formula & symmetry & method & γ (most stable face and termination) [J m-2] & work function of the most stable termination of the lowest-energy surface [eV] \\
\hline
SrTh2ON2 & I4/mmm & r2SCAN meta-GGA & 0.34 & 2.76 \\